Calculated properties

crystal & symmetry & system & theory & remark & result \\
\hline
wurtzite AlN & - & point defect $\mathrm{N_{Al}}$, charge -3, spin 1/2, about C1 symmetry, nucleus: Al with 4 N at 1.81 to 1.90 Å, 2.89 Å from the atom with the most spin & DD-PBE0 on HSE06 geometries & - & Voronoi spin population of the atom 0.018 electrons \\
monoclinic HfO$_{2}$ & P2$_{1}$/c & point defect $\mathrm{Ir_{Hf}}$, net spin 0 μB at charge -1 and 1 μB at charge -2 & HISS & a lower electronic state was found; one charge is never the lowest (negative U); one vibration describes it poorly; the host also self-traps holes; from an extrapolated curve; such barriers missed their lab check, and real ones can be far lower & height of the crossing point above the initial-state minimum in the configuration coordinate diagram, hole capture at q = -2 2.41 eV; Marcus hole-capture barrier, q = -2 0.79 eV \\
Si-terminated C49 HfSi2(010) with a flat, clean surface & - & cut with its top layer 2.10 Å above the next (Hf) layer, primitive surface cell & r2SCAN + Boltzmann transport & this method missed its lab check on pure metals & complement of the specularity parameter, 1 - p (0 for specular scattering) 0.044; current-direction-averaged slope of film resistivity versus inverse thickness per surface, thick-film limit 0.99 μΩ cm nm; surface-scattering contribution to the resistivity–thickness product per surface, thick-film limit, current along [001] 0.12 μΩ cm nm; surface-scattering contribution to the resistivity–thickness product per surface, thick-film limit, current along [100] 1.87 μΩ cm nm; drift-momentum loss fraction 1 − p on electron scattering, as calculated before relaxation (specular = 0) 0.032; Δρ·d per surface, thick-film limit, p = 0 22.67 μΩ cm nm \\
dissociative electron ionisation of an isolated SiF$_{3}$Br molecule into SiF$_{3}$⁺, atomic bromine and 2 outgoing electrons & - & - & ωB97M-V//ωB97X-D3(BJ) & not checked against measurements & reaction threshold energy from thermochemistry at 0 K 13.25 eV \\
the gas-phase dissociation HfCl2(OH)2⁺ → HfCl(OH)2 + Cl⁺ & - & - & ωB97M-V//ωB97X-D3(BJ) & not checked against measurements & dissociation energy at 0 K 7.65 eV \\
dried amorphous SiO$_{2}$ with 1.4 × 10¹⁴ free OH/cm² and strained, exposed surface Si & - & reaction SiMe3(NMe2) → SiMe3* + NMe2* (opening one of the surface's Si-O bonds; SiMe3(NMe2) = (dimethylamino)trimethylsilane), 1.45 nm² cell, gas at 10 Pa & transition-state theory on rev-vdW-DF2//r2SCAN+rVV10 & this method missed its lab check on sticking probabilities; a lower path may exist; an unconfirmed saddle; one patch of a glass that a learned potential made; the slab has a lower form; with estimated vibrations & log10 of net reaction events per site per second at 150 °C, disregarding competing reactions 3.2; log10 of net reaction events per site per second at 250 °C, disregarding competing reactions 4.2; log10 of net reaction events per site per second at 350 °C, disregarding competing reactions 3.8; log10 of net reaction events per site per second at 450 °C, disregarding competing reactions 3.2 \\
Si$_{28}$B$_{24}$N$_{54}$C$_{8}$H$_{10}$ model of amorphous SiBCN with 8 at.% hydrogen & - & one Ar atom & r2SCAN on r2SCAN+rVV10 geometries & not checked against measurements; the glass is a bond-switching model; in some cells counted from a lower form of the glass & median diffusion activation energy E$_{D}$ (5 cells, maximum along the most favourable pathway through the glass, measured from the most stable site) 1.78 eV \\
amorphous oxide of Ga and Zn in the atomic ratio 1:5 & - & Zn atom (with a share of the trapped electrons; neighbours O at 1.95 and 1.99 Å; nearest metal Zn at 2.39 Å; 1.36 Å from the defect) at an O vacancy (charge 0; the missing O was bonded to 4 Zn; nearest metals Zn at 1.4 Å, Zn at 1.9 Å, Zn at 1.9 Å, Ga at 3.3 Å and Zn at 3.5 Å) & r2SCAN & such values missed their lab check; a learned potential made the glass & zinc-67 quadrupolar coupling C_Q 39.5 MHz; η$_{Q}$ 0.77 \\
hydroxylated m-ZrO$_{2}$(-111) at a bridging OH coverage of 4.5 nm⁻² & - & surface O atom (bonded to H and 2 Zr; 0.3 Å below the surface's top heavy atom; one of 3 alike) & r2SCAN on r2SCAN+rVV10 geometries & - & ground-state partial charge on O from Bader analysis -1.36 e; q$_{Bader}$(O) with the core hole (hole charge included) -0.82 e \\
intermetallic TiAl & P4/mmm & B bound to the Ti vacancy, B next to 4 Ti and 8 Al, including the vacancy's formation, B taken from B2H6 with release of H2, removed Ti referred to the pure element & PBEsol on rescaled r2SCAN geometries & not checked against measurements; run without spin, though r2SCAN would give the crystal moments; it has a very soft mode at the vacancy, so its vibrations are rough & solution energy including r2SCAN zero-point energy 1.33 eV \\
amorphous In-Ga-Zn oxide (In:Ga:Zn = 2:1:3) & - & Ga atom (neighbours O at 1.82, 1.86, 1.87 and 1.88 Å; nearest metal Ga at 2.74 Å), defect-free, quenched sample 1 & r2SCAN ΔSCF & not checked against measurements; a learned potential made the glass & ΔE$_{B}$(Ga 2p) with respect to the pristine-film Ga average 0.10 eV \\
C & P63/mmc & graphitic structure, in tension along [10-10], other stresses relaxed & rev-vdW-DF2 & - & tensile stress (true) at 1% extension 9.99 GPa; tensile stress (true) at 2.5% extension 24.1 GPa; tensile stress (true) at 5% extension 45.5 GPa; tensile stress (true) at 7.5% extension 63.3 GPa; tensile stress (true) at 10% extension 78.4 GPa; tensile stress (true) at 12.5% extension 89.5 GPa \\
Ga DB (As_2O back-bonded) near Al$_{2}$O$_{3}$/GaAs(001) with Ga termination & - & 0.7 Å into the GaAs from interface 1, the upper cation-terminated (001) face of GaAs against Al2O3 & HSE06 & one site in one model; a metastable level; this method failed its lab check on Si and SiC; includes rebonding & vertical transition level relative to the valence band maximum of GaAs, q = 0 → -1 1.77 eV; Franck-Condon relaxation energy in charge state -1 after the vertical transition from 0 0.65 eV; vertical transition level relative to the valence band maximum of GaAs, q = -1 → 0 0.15 eV; Franck-Condon relaxation energy in charge state 0 after the vertical transition from -1 0.97 eV; ΔQ (0/-1) 11.2 amu^½ Å \\
Si & Fd-3m & substitutional Ge solute on the Si site at a coherent (111) twin boundary, charge 0 & r2SCAN (VASP) & not checked against measurements & segregation energy at the site closest to the fault plane (negative = bound) -0.015 eV \\
(0001) face of beta-Si$_{3}$N$_{4}$ bearing 6.0 NH$_{2}$ and 6.0 NH species per square nanometre & - & intact adsorbed HfCl4, coverage 0.67 per nm² & r2SCAN on r2SCAN+rVV10 geometries & - & vacuum level (VL) shift due to the adsorbate, referenced to the adsorbate-free surface 1.34 eV \\
SF$_{6}$ on a free-standing WSe$_{2}$ monolayer & - & coverage 0.66 per nm², intact & r2SCAN+rVV10 & - & surface deformation energy 0.00 eV; deformation energy of the adsorbate 0.00 eV; adsorbate-slab interaction energy, excluding deformation energies -0.22 eV; ΔE$_{c}$,nl on adsorption (nonlocal dispersion term) -0.18 eV \\
clean Ge(001)-2x1 with its in-plane lattice constant changed by −3.0% & - & reaction Ge2H6(g) → GeH3* + GeH3* (dissociative adsorption; the two halves go to facing atoms of two dimer rows) at whichever two nearby dimer atoms give the lowest path (bare Ge and bare Ge), 2.41 nm² cell & transition-state theory on r2SCAN+rVV10 & this method missed its lab check on barriers & log10(rate/s⁻¹) per free site from the gas at 1 Torr, 300 °C 0.7; log10(rate/s⁻¹) per free site from the gas at 1 Torr, 400 °C 0.8; log10(rate/s⁻¹) per free site from the gas at 1 Torr, 500 °C 0.9; lg(k/s⁻¹), adsorbed state → TS, at 300 °C 6.7; lg(k/s⁻¹), adsorbed state → TS, at 400 °C 7.6; lg(k/s⁻¹), adsorbed state → TS, at 500 °C 8.2 \\
wurtzite AlN co-doped with Li (4.17% of cation sites) and Hf (8.33% of cation sites) & - & stress-free, one quasi-random Al42Hf4Li2N48 cell & r2SCAN+rVV10 & - & ECN(N) 3.9; average bond length of N 1.906 Å \\
gaseous AsCl2(NCO) & - & name: dichloro(isocyanato)arsine & ωB97M-V//ωB97X-D3(BJ) & - & energy of the relaxed cation relative to the cation at the neutral geometry -0.79 eV; energy change on structural relaxation of the anion after vertical electron attachment -1.80 eV \\
low-density amorphous structure of InGaZnO$_{4}$ at 5.24 grams per cubic centimetre & - & Zn atom (bonded to 4 O at 1.90 to 2.05 Å), defect-free, quenched sample 1 & r2SCAN & such values missed their lab check; a learned potential made the glass & zinc-67 quadrupolar coupling C_Q 25.3 MHz; η$_{Q}$ 0.68 \\
gaseous SiHBr2 & - & name: dibromosilyl radical & PBE0-D3(BJ)//ωB97X-D3(BJ) & - & adiabatic ionization energy 7.72 eV \\
Cu on B's site in free-standing monolayer h-BN & - & - & r2SCAN+rVV10 & depends on the cell's size; a lower bound, as the guest's own compounds aren't counted; not checked against measurements & formation energy of the neutral defect under B-rich conditions, with μ_Cu referenced to fcc Cu 7.58 eV; formation energy of the neutral defect under N-rich conditions, with μ_Cu referenced to fcc Cu 4.89 eV \\
the reaction CH3CH2CH3* → CH3CH2CH2* + H* on Ru(10-15) & - & - & harmonic transition-state theory on optB88-vdW//rev-vdW-DF2 & the same calculation in rev-vdW-DF2 missed its lab check on barriers & base-10 logarithm of the forward reaction rate constant in s⁻¹ at 200 °C 7.9; base-10 logarithm of the forward reaction rate constant in s⁻¹ at 300 °C 8.7; base-10 logarithm of the forward reaction rate constant in s⁻¹ at 400 °C 9.2; log₁₀(k_−1/s⁻¹), reverse step, per site with θ = 1 for each reacting adsorbate, T = 300 °C 5.3; base-10 logarithm of the reactive sticking coefficient at 300 °C -1.6 \\
amorphous In-Ga-Zn oxide (In:Ga:Zn = 1:4:1) & - & O atom (bonded to 2 Ga and 1 Zn at 1.85 to 2.00 Å), defect-free, quenched sample 2 & r2SCAN with semicore states & such values missed their lab check; a learned potential made the glass & nuclear quadrupole coupling constant C_Q of ¹⁷O 3.78 MHz \\
wurtzite AlN co-doped with Mg (16.7% of cation sites) and Hf (16.7% of cation sites) & - & stress-free, one quasi-random Al32Mg8Hf8N48 cell, single domain & r2SCAN+rVV10 & not checked against measurements & 33 component of the piezoelectric stress tensor e 2.37 C/m²; 31 component of the piezoelectric stress tensor e -0.68 C/m²; 15 component of the piezoelectric stress tensor e -0.28 C/m²; piezoelectric modulus e$_{31}$,f of a laterally clamped film -1.93 C/m² \\
isolated neutral Se–Rb diatomic system & - & lowest electronic state found, spin-unrestricted & scalar-relativistic r2SCAN & - & 2M_S at R = 2.2 Å 1; 2M_S at R = 2.4 Å 1 \\
cyclo[CCHCHCHCHCH]* ⟶ cyclo[CCCHCHCHCH]* + H* on RuAl(100) with Al termination & - & - & optB88-vdW//rev-vdW-DF2 & not checked against measurements & reaction energy for separately adsorbed reactants and products 0.23 eV \\
lithium lanthanum silicide (Li$_{2}$La$_{2}$Si$_{3}$) & Cmcm & r2SCAN structure, axes a < c < b & r2SCAN + SOC + Boltzmann transport with a constant mean free path & not checked against measurements & transverse orbital magnetoresistance ratio averaged over three axes for field times mean free path of 100 T nm 11 %; transverse orbital magnetoresistance ratio averaged over three axes for field times mean free path of 1000 T nm 250 %; three-axis-averaged longitudinal orbital magnetoresistance at Bλ = 100 T·nm 4.1 %; three-axis-averaged longitudinal orbital magnetoresistance at Bλ = 1000 T·nm 41 % \\
hydroxylated wurtzite ZnO(0001) surface with a bridging OH density of 5.6 nm⁻² & - & reaction O-ZnEt* + N2O → O-Zn(OEt)* + N2 (oxidant's insertion; following O-H* + ZnEt2 → O-ZnEt* + C2H6; the grafted Zn is bonded to one O and one OH of the surface), 1.08 nm² cell & transition-state theory on HSE06-D3(BJ)//r2SCAN+rVV10 & not checked against measurements; a structure isn't fully relaxed; the polar slab has an unscreened field & log10(rate/s⁻¹) per free site from the gas at 1 Torr, 100 °C -19.1; log10(rate/s⁻¹) per free site from the gas at 1 Torr, 200 °C -14.4; log10(rate/s⁻¹) per free site from the gas at 1 Torr, 300 °C -11.3; log10(rate/s⁻¹) per free site from the gas at 1 Torr, 400 °C -9.1; lg(k/s⁻¹), adsorbed state → TS, at 100 °C -12.6; lg(k/s⁻¹), adsorbed state → TS, at 200 °C -7.2 \\
amorphous Al$_{2}$O$_{3}$ MIM capacitor with Ru(0001) electrodes & - & O atom (bonded to 3 Al at 1.76 to 1.89 Å; 3.7 Å into the amorphous Al2O3 from the electrode's outer plane) in a stack & PBEsol ΔSCF on r2SCAN geometries & atoms' shifts narrowly missed their lab check; one small model of the interface; the stack has a lower, rebuilt form; the oxide's binding energies are probably too high & E$_{B}$(O 1s) relative to E$_{F}$, calibrated to one measured peak 531.75 eV \\
amorphous oxide of Ga and Zn in the atomic ratio 1:2 & - & Ga atom (neighbours O at 1.81, 1.85, 1.86 and 1.87 Å; nearest metal Zn at 2.75 Å; 4.11 Å from the defect) at an O vacancy (charge +1; the missing O was bonded to 1 Ga and 3 Zn; nearest metals Ga at 1.6 Å, Zn at 2.0 Å, Zn at 2.2 Å, Zn at 2.3 Å and Zn at 3.2 Å) & LAK on r2SCAN geometries & not checked against measurements; a learned potential made the glass; the isotropic part lacks core polarization; this form is never the stable one in HSE06 & ⁶⁹Ga isotropic hyperfine coupling constant 44.7 MHz; smallest-magnitude principal component of the ⁶⁹Ga HFC tensor 42.4 MHz; ⁶⁹Ga hyperfine principal value (intermediate in magnitude) 42.5 MHz; principal ⁶⁹Ga hyperfine coupling constant of largest magnitude 49.1 MHz \\
gas-phase reaction CFCl3 → CFCl2 + Cl & - & - & a collision-limit estimate on ωB97M-V//PBE0-D3(BJ) & not checked against measurements & log10(k∞,max/s⁻¹) at 200 °C -17.1; log10(k∞,max/s⁻¹) at 300 °C -11.0; log10(k∞,max/s⁻¹) at 400 °C -6.8 \\